Computed values

DFT-LDA run on HfZrS3Se in P3m1, neutral S vacancy (site 2 of 3), 24-atom cell (remark: doubtful: the moment doesn't fit the electron count, so bands are partly filled on this k-mesh) finished: computed E_LUMO − E_HOMO = 0.000 eV
GGA-PBEsol run on BaAg2HfO4 in C2/m, (010) surface, 5.1 Å film finished: average nearest-neighbor distance = 2.064 angstrom, film thickness (nucleus to nucleus) = 4.076 angstrom, shortest nearest-neighbor distance = 1.926 angstrom